First-principles data

* unpassivated monoclinic HfO2(-111) surface, reaction Hf(NMe2)4 → Hf(NMe2)3* + NMe2* (dissociative adsorption), periodic surface cell, 1.31 nm²: rev-vdW-DF2//r2SCAN+rVV10 (remark: r2SCAN+rVV10 missed its lab check on barriers; a higher saddle may lie on the way; other bonds change too; the saddle covers only a later part of the step) forward reaction barrier from the adsorbed state 1.05 eV, ETS − E(separated reactants) -2.11 eV, reverse activation barrier Ea(rev) 0.34 eV
* Si(111), with one H on each top Si atom, etch step (*Si)3SiBr + Br(g) → (*Si)2SiBr2 + *Si• (Br• breaking the Si-Si back bond), 1.15 nm² cell: RPBE//r2SCAN+rVV10 (remark: r2SCAN+rVV10 missed its lab check on barriers; a barrierless path may exist; its electronic state is in doubt; semilocal DFT tends to lower or remove radicals' barriers; the etchant has already bound at the start; the saddle may be that of another motion) reaction barrier with respect to the path's starting point 0.61 eV, overall barrier (largest rise from any state to a later one) 0.61 eV
* non-crystalline InGaZnO4 with 6.9 surface OH groups per square nanometer, reaction OH* + aniline → NHPh* + H2O, simulation cell cross-section 1.16 nm²: r2SCAN+rVV10 (remark: this method missed its lab check on barriers; one patch of a glass that a learned potential made; the slab has a lower form) transition-state energy relative to the adsorbed state 0.73 eV, energy of the transition state with respect to the separated reactants -0.55 eV
* noncrystalline SiO2 surface with 4.1 OH per 100 Å², etch step (*O)3SiCl + HCl(g) + H2O(g) → (*O)2SiCl2 + *OH + H2O(g) (HCl breaking the Si-O back bond, with H2O as the proton's relay), scission of the 1.64 Å bond at the Si with starting bonds Si-O 1.60, 1.62, 1.64 Å and Si-Cl 2.04 Å, in-plane cell area 1.45 nm²: rev-vdW-DF2//r2SCAN+rVV10 (remark: r2SCAN+rVV10 missed its lab check on barriers; one patch of a glass that a learned potential made; one site of one small amorphous model; the reference surface relaxed to a lower form; the surface is metastable, as it has a lower form) ΔE‡ relative to the adsorbed reactants 1.03 eV, energy of the transition state with respect to the infinitely separated reactants -0.01 eV, activation energy of the reverse reaction starting from the adsorbed products 1.65 eV